Simulation summary

Ba3Bi2O6 (space group No. 139); MACE-MPA-0 (machine-learned potential); single-crystal elastic constant C44 24.39 GPa; νH 0.281; polycrystalline P-wave velocity 4.023 km/s; transverse sound velocity vt of the polycrystalline aggregate 2.219 km/s; Debye temperature (elastic) 271.4 K
Ge3Si3N8 (space group No. 146); PET-OMAD-S (machine-learned potential); single-crystal elastic constant C44 101.7 GPa
AlInO3 (space group No. 161); SevenNet-l3i5 (machine-learned potential); single-crystal elastic constant C44 83.13 GPa
W5MoN6 (space group No. 187); PET-OMat-S (machine-learned potential); single-crystal elastic constant C44 86.88 GPa; νH 0.335; polycrystalline P-wave velocity 6.064 km/s; transverse sound velocity vt of the polycrystalline aggregate 3.022 km/s; Debye temperature (elastic) 463.5 K
BeZn3S4 (space group No. 156); SevenNet-0 (machine-learned potential); single-crystal elastic constant C44 28.76 GPa; νH 0.307; polycrystalline P-wave velocity 5.604 km/s; transverse sound velocity vt of the polycrystalline aggregate 2.955 km/s; Debye temperature (elastic) 369.6 K
Nb3CP2 (space group P-3m1); MACE-MPA-0 (machine-learned potential); single-crystal elastic constant C44 78.46 GPa; νH 0.309; polycrystalline P-wave velocity 6.150 km/s; transverse sound velocity vt of the polycrystalline aggregate 3.233 km/s; Debye temperature (elastic) 440.2 K
RbTlTe2 (space group No. 194); PBEsol; single-crystal elastic constant C44 9.05 GPa
delafossite CuScO2 (space group No. 166); PET-MAD-S 1.6 (machine-learned potential); single-crystal elastic constant C44 23.48 GPa; νH 0.342; polycrystalline P-wave velocity 6.828 km/s; transverse sound velocity vt of the polycrystalline aggregate 3.349 km/s; Debye temperature (elastic) 479.9 K
Mg3SeTe2 (space group I-4m2); SevenNet-0 (machine-learned potential); single-crystal elastic constant C44 17.82 GPa; νH 0.338; polycrystalline P-wave velocity 4.008 km/s; transverse sound velocity vt of the polycrystalline aggregate 1.985 km/s; Debye temperature (elastic) 209.5 K
In3GaTe2Se2 (space group P3m1); PET-OMAD-S+D3(BJ) (machine-learned potential); single-crystal elastic constant C44 12.95 GPa
HgZnSTe (space group R3m); PBE; single-crystal elastic constant C44 16.38 GPa; νH 0.321; polycrystalline P-wave velocity 3.388 km/s; transverse sound velocity vt of the polycrystalline aggregate 1.740 km/s; Debye temperature (elastic) 191.1 K
Fe2Pt3Ni3 (space group P-4m2); MACE-MPA-0 (machine-learned potential); single-crystal elastic constant C44 112.4 GPa; νH 0.320; polycrystalline P-wave velocity 4.951 km/s; transverse sound velocity vt of the polycrystalline aggregate 2.550 km/s; Debye temperature (elastic) 359.5 K